Simulation summary

| crystal | case | method | remark | Co 2p3/2 core-level shift with respect to the substrate line [eV] |
|---|---|---|---|---|
| bare Co(0001) | surface Co atom (bonded to 9 Co, and to C and S of the adsorbate; 0.3 Å above the adsorbate-free surface's top heavy atom) beside reacted thiophene (rearranged), coverage 1.19 per nm² | RPBE ΔSCF on r2SCAN+rVV10 geometries | its lab check passed, but had no case like this; other products may be lower; about the mean of a spin-split line | 0.04 |
| clean Si-Co-Si trilayer-terminated CoSi2(111) | surface Co atom (bonded to 7 Si, and to O of the adsorbate; 0.5 Å below the adsorbate-free surface's top heavy atom) beside intact adsorbed OH, surface coverage 0.91 nm⁻² | PBEsol ΔSCF on r2SCAN+rVV10 geometries | its lab check passed, but had no case like this | -0.33 |